crystal	symmetry	system	functional	remark	result
baddeleyite-type HfO₂	-	Te-for-O substitution (Te_O), 3-coordinate O site, mean O–Hf bond length 2.08 Å, spin-only moments 1 μB (charge +3) and 0 μB (charge +2), charge +3 in a higher-lying local minimum	HSE06	it has rearranged away from the named sites; one charge is never the lowest (negative U)	ε(+2/+3) − E_v 1.85 eV; E_c − ε(+2/+3) 3.87 eV
clean copper (111) surface	-	reaction SiMe2(nBu)(NMe2) → SiMe2(nBu)* + NMe2* (SiMe2(nBu)(NMe2) = butyl(dimethylamino)dimethylsilane), supercell area of 1.48 nm²	r2SCAN+rVV10	-	partial charge of the reacting Cu atom at the transition state from Bader analysis 0.07 e; partial charge of the reacting Si atom at the transition state from Bader analysis 2.44 e; partial charge of the reacting N atom at the transition state from Bader analysis -1.12 e
bare (100) surface of TiN	-	ordered monolayer of the phosphonic acid C10H6F17O3P (R-PO(OH)2 → RPO3H* + ½ H2, R = 1H,1H,2H,2H-perfluorodecyl), 3.2 molecules per square nanometre, with 2 in the computational cell	BEEF-vdW on rev-vdW-DF2 geometries	this kind of calculation missed its lab check; such changes were mostly too negative	overlayer-induced change in work function ΔW 1.73 eV
H-covered GaP(001)-2×2	-	reaction CH3(g) + H* → CH4(g) (abstraction by a radical) at a surface P atom, one H on each dimer, 1.18 nm² cell	HSE06-D3(BJ)//r2SCAN+rVV10	r2SCAN+rVV10 missed its lab check on barriers; no saddle was found	effective energy barrier including the desorption step (largest climb from any state to any later state) 0.20 eV
fragmentation of the cyclic adsorbate C(CH₂CH₃)(SiCl)CHCHCHCH into ethyl-Cp and SiCl adspecies on the silicon-terminated (111) facet of CoSi₂	-	-	harmonic transition-state theory on r2SCAN+rVV10//rev-vdW-DF2	the same calculation in rev-vdW-DF2 missed its lab check on barriers	lg(k_fwd/s⁻¹) at 200 °C 3.0; lg(k_fwd/s⁻¹) at 300 °C 5.1; lg(k_fwd/s⁻¹) at 400 °C 6.5; log10 of the backward rate constant in site⁻¹ s⁻¹ at 300 °C and unit coverages -0.3
gas-phase protolysis Ru(EtCp)(dmpd) + HI → Ru(EtCp)I + Hdmpd	-	Hdmpd: 2,4-dimethyl-1,3-pentadiene, dmpd: 2,4-dimethylpentadienyl	ωB97M-V//ωB97X-D3(BJ)	this method missed its lab check on activation energies; a far lower saddle may exist	TS enthalpy at 298 K relative to separated reactants (singlet pathway, step 2 of 2) 12.9 kJ/mol
α-quartz SiO2(0001) with 9.7 geminal silanols per nm²	-	etch step (*O)SiF3 + CF2(g) → SiF3-CF2-*O (CF2 inserting into the Si-O back bond; once the site has reacted with 1 HF), 1.44 nm² cell	r2SCAN+rVV10	-	new Si–C bond length in the product 1.91 angstrom; new O–C bond length in the product 1.33 angstrom
amorphous Hf2Si2O5N2	-	reaction Hf-O + HF → Hf-F + H-O of one molecule with one Hf-O bond, lowest found in a search over such bonds	rev-vdW-DF2 on r2SCAN+rVV10 geometries	barely checked against measurements; a learned potential made the glass; probably about 0.2 eV too low, to judge by coupled cluster on molecules; the search is unsure in glasses with a metal; the molecule may have easier ways to react; the attacked bond doesn't fully break	saddle-point energy (isolated molecule + pristine glass taken as zero) -0.64 eV
amorphous In-Ga-Zn oxide (In:Ga:Zn = 1:3:6)	-	Zn atom (bonded to 4 O at 1.93 to 2.09 Å), defect-free, quenched sample 1	r²SCAN	such values missed their lab check; a learned potential made the glass	⁶⁷Zn quadrupolar coupling constant C_Q 19.9 MHz; quadrupolar asymmetry parameter η_Q 0.83
Ce-substituted ZrO₂ with the tetragonal P42/nmc structure and an Ce cation fraction of 6.25%	-	Zr₃₀Ce₂O₆₄ SQS supercell, one configuration, matched to the polar phase's (111) plane at +1% biaxial strain, own lowest-energy orientation	r2SCAN+rVV10	-	V/N_cation 34.37 Å³; half the trace of the in-plane stress tensor (tensile positive) 2.6 GPa
one niobium atom on an unsupported GaS monolayer with one sulfur vacancy on the upper side	-	adsorption geometry, approach from the underside	r2SCAN+rVV10	this method missed its lab check; the atom pulls one of the sheet's from its place	height relative to the layer mid-plane (negative below) -1.96 angstrom
adsorbed CH₂NH₂ on Si-terminated C54-TiSi₂(111)	-	-	RPBE//rev-vdW-DF2	the same calculation in rev-vdW-DF2 missed its lab check	E_form (ref. CH₄(g), NH₃(g), H₂(g)) 1.39 eV
one Si atom replacing Mo in the Mo(110)/a-Al₂O₃/Mo(110) structure with 6.2 added O per nm²	-	outermost electrode layer at interface 1, site coordinated by 6 Mo + 3 O, 8.9×10¹³ cm⁻²	HSE06	one site in one model; a hybrid's energy for a metal is a doubtful reference; not checked against measurements	formation energy at the electrode's Fermi level (against Si and bcc Mo) -0.32 eV
SiMe2Cl2 adsorbed on bare cubic TaN(100), distorted	-	molecular adsorbate, areal density 0.65 nm⁻²	rev-vdW-DF2	the same calculation in r2SCAN+rVV10 missed its lab check; partly dissociated, with a bond stretched by over 18%; the thin slab distorts; the surface is metastable, as it has a lower form; at best metastable, as a reacted form is lower in r2SCAN+rVV10	binding energy to the surface (negative if bound) -2.14 eV
gaseous CoMe(CO)3	-	name: tricarbonyl(methyl)cobalt	ωB97M-V without VV10//ωB97X-D3(BJ)	not checked against measurements; a ground state's spin is unsure	mean static electronic polarizability ⟨α⟩ 13.3 Å³
HfSiO4	I41/amd	Al on Si's site, charge 0, spin 1/2, about Cs symmetry, nucleus: Si with 4 O at 1.62 to 1.63 Å, 3.29 Å from the atom with the most spin	HSE06	a lower, rearranged state exists; the isotropic part lacks core polarization	weakest principal silicon-29 hyperfine coupling 0.92 MHz; middle principal silicon-29 HFC value by magnitude 1.79 MHz; silicon-29 hyperfine interaction along the principal axis of strongest coupling 2.00 MHz